Computed values

A (0 0 1)-oriented surface of Ni5GeAs2 (Immm) (5.6 Å slab) was studied in r2SCAN, where its surface energy equals 1.25 J/m2.
Within r2SCAN+rVV10+SOC, the (11-20) surface of K2PbSnAs2 (P3m1) (4.2 Å film) (remark: doubtful: it includes the strain energy of another functional's geometry) is found to have a surface energy of 0.42 J/m2.
A (1 1 0)-oriented surface of FePd3Cu (Cmcm) (7.6 Å slab) was studied in r2SCAN+rVV10 (remark: doubtful: it includes the strain energy of another functional's geometry), where its surface energy equals 2.25 J/m2.
Within SevenNet-0 (machine-learned potential), a (0 1 0)-oriented surface of Ca2Mg3Au2Ga (Cm) (8.7 Å slab) is found to have a surface energy of 0.62 J/m2.
Within optB86b-vdW, a (1 1 0)-oriented surface of Mg3IrAu2 (P4/mmm) (4.4 Å slab) (remark: doubtful: it includes the strain energy of another functional's geometry) is found to have a surface energy of 1.31 J/m2.
The (010) surface of Al2MnWO8 (Cmmm) (9.7 Å film) was studied in HSE06 (remark: doubtful: it includes the strain energy of another functional's geometry), where its surface energy equals 0.33 J/m2.
Within r2SCAN, a (1 0 0)-oriented surface of HfPt2Cu (Pmmn) (9.1 Å slab) is found to have a surface energy of 1.77 J/m2.
Within r2SCAN, a (1 1 0)-oriented surface of Sr3MgIn2 (P4/mmm) (5.7 Å slab) is found to have a surface energy of 0.55 J/m2.
The (100) surface of BaMg2Ga6 (Immm) (6.5 Å film) was studied in AM05 (remark: doubtful: it includes the strain energy of another functional's geometry), where its surface energy equals 0.83 J/m2.
Within PET-OMAD-S (machine-learned potential), a (0 1 0)-oriented surface of LiC2HO2 (P-1) (14.1 Å slab) is found to have a surface energy of 0.31 J/m2.
Within PBEsol, a (0 1 0)-oriented surface of TaWMo2 (Imm2) (4.5 Å slab) is found to have a surface energy of 3.16 J/m2.
A (0 0 1)-oriented surface of Pt2Cu13 (P-1) (10.9 Å slab) was studied in r2SCAN, where its surface energy equals 1.79 J/m2.
Within HSE06, the (001) surface of Ti4Nb2Mo (P-1) (12.1 Å film) (remark: doubtful: it includes the strain energy of another functional's geometry) is found to have a surface energy of 2.31 J/m2.
The (001) surface of SrCa3Rh (P-1) (7.0 Å film) was studied in r2SCAN+SOC, where its surface energy equals 0.50 J/m2.
A (1 1 0)-oriented surface of TiV2Mo (Fm-3m) (4.3 Å slab) was studied in HSEsol (remark: doubtful: it includes the strain energy of another functional's geometry), where its surface energy equals 2.55 J/m2.
The (001) surface of RhTaO4 (P2/c) (5.1 Å film) was studied in MACE-MPA-0 (machine-learned potential), where its surface energy equals 1.07 J/m2.
A (1 1 0)-oriented surface of Al2NP (Pmc21) (9.0 Å slab) was studied in r2SCAN+D3(BJ)-ATM, where its surface energy equals 1.11 J/m2.
Within LDA, the (001) surface of Mg3ZnAl (C2/m) (8.3 Å film) (remark: doubtful: it includes the strain energy of another functional's geometry) is found to have a surface energy of 0.88 J/m2.
Within PET-OMat-S (machine-learned potential), a (1 0 0)-oriented surface of LaRuGe (P4/nmm) (8.6 Å slab) is found to have a surface energy of 1.05 J/m2.
Within PBEsol, a (1 0 1)-oriented surface of Nb8Ru (I4/mmm) (12.3 Å slab) is found to have a surface energy of 2.78 J/m2.
Within MACE-MPA-0 (machine-learned potential), a (1 0 0)-oriented surface of MgHg2Te3 (Imm2) (9.2 Å slab) is found to have a surface energy of 0.15 J/m2.
Within HSE06, a (0 1 0)-oriented surface of Sc2InN3 (Pmmn) (9.1 Å slab) (remark: doubtful: it includes the strain energy of another functional's geometry) is found to have a surface energy of 1.13 J/m2.
A (1 1 0)-oriented surface of Heusler DyAu2In (4.9 Å slab) was studied in PBEsol+SOC, where its surface energy equals 0.97 J/m2.
Within PBEsol, a (0 0 1)-oriented surface of Pd8GaGe2 (Immm) (11.6 Å slab) is found to have a surface energy of 1.61 J/m2.
A (1 0 0)-oriented surface of Sr4Sb2O (I4mm) (12.3 Å slab) was studied in MACE-MPA-0 (machine-learned potential) (remark: doubtful), where its surface energy equals 0.61 J/m2.
Within HISS, a (10-10)-oriented surface of Mg2MnNi3 (P63/mmc) (4.2 Å slab) (remark: doubtful: it includes the strain energy of another functional's geometry) is found to have a surface energy of 1.18 J/m2.
A (0 1 0)-oriented surface of Au8CuGe2 (C2/m) (16.0 Å slab) was studied in PBEsol, where its surface energy equals 0.96 J/m2.
Within r2SCAN, a (11-20)-oriented surface of WCoNi2Si5 (P3m1) (5.6 Å slab) is found to have a surface energy of 1.85 J/m2.
Within PBEsol, a (11-20)-oriented surface of CoPbO6At (P312) (5.2 Å slab) is found to have a surface energy of 0.51 J/m2.
Within HSE06, a (0 1 0)-oriented surface of Ag2SnSe2Te (Cmc21) (11.3 Å slab) is found to have a surface energy of 0.19 J/m2.
Within r2SCAN, a (11-20)-oriented surface of CaMg2AsSb (P3m1) (11.2 Å slab) is found to have a surface energy of 0.77 J/m2.
A (0 0 1)-oriented surface of YNiIn2 (Cmcm) (3.6 Å slab) was studied in LDA (remark: doubtful: it includes the strain energy of another functional's geometry), where its surface energy equals 1.54 J/m2.